Computed values

Crystal  Theory  Remark  Result
SiO2 with a Ti3Hf metal gate  r2SCAN with HSE06 band edges  a learned potential made the glass; doubtful  p-type Schottky barrier height 5.545 eV
Al2O3 with a Mn3Ir metal gate  r2SCAN with HSE06 band edges  a learned potential made the glass; doubtful  p-type Schottky barrier height 3.717 eV
Ti0.8Hf0.2O1.45N0.36 in contact with GaN  r2SCAN with hybrid band edges  a learned potential made the glass  hole barrier height 0.228 eV
Sc0.9P0.1O1.6 in contact with GaN  r2SCAN with hybrid band edges  a learned potential made the glass  hole barrier height 1.091 eV
Al2O3 with a crystalline MoTaC2 metal gate, interfacial oxygen 2 nm⁻²  r2SCAN with HSE06 band edges  a learned potential made the glass; doubtful  p-type Schottky barrier height 3.213 eV
CoTi on amorphous SiO2  r2SCAN with HSE06 band edges  a learned potential made the glass; doubtful  p-type Schottky barrier height 5.502 eV
Ni3Hf on amorphous Al2O3  r2SCAN with HSE06 band edges  a learned potential made the glass; doubtful  p-type Schottky barrier height 4.445 eV
Zn0.7Zr0.3O1.3 in contact with GaN  r2SCAN with hybrid band edges  a learned potential made the glass  hole barrier height 0.667 eV
Al2O3 with a crystalline Hf3YC4 metal gate, interfacial oxygen 7 nm⁻²  r2SCAN with HSE06 band edges  a learned potential made the glass; doubtful  p-type Schottky barrier height 4.302 eV
largely disordered NbRh on amorphous Al2O3 with 4.5 O/nm² between them  r2SCAN with HSE06 band edges  a learned potential made the glass; doubtful  p-type Schottky barrier height 3.864 eV
ZrO2 with a crystalline Nb3Pt metal gate, interfacial oxygen 2 nm⁻²  r2SCAN with HSE06 band edges  a learned potential made the glass; doubtful  p-type Schottky barrier height 4.031 eV
HfSiO4 with a largely disordered LaNb metal gate, interfacial oxygen 2 nm⁻²  r2SCAN with HSE06 band edges  a learned potential made the glass; doubtful  p-type Schottky barrier height 5.036 eV
Lu0.8Si0.2O1.6 in contact with 4H-SiC  r2SCAN with hybrid band edges  a learned potential made the glass  hole barrier height 2.361 eV
crystalline CdW on amorphous Al2O3 with 7 O/nm² between them  r2SCAN with HSE06 band edges  a learned potential made the glass; doubtful  p-type Schottky barrier height 3.403 eV
Si0.7Nd0.3O1.85 in contact with 4H-SiC  r2SCAN with hybrid band edges  a learned potential made the glass; 4f levels left out  hole barrier height 2.286 eV
HfO2 with a crystalline AlCr metal gate, interfacial oxygen 2 nm⁻²  r2SCAN with HSE06 band edges  a learned potential made the glass; doubtful  p-type Schottky barrier height 4.261 eV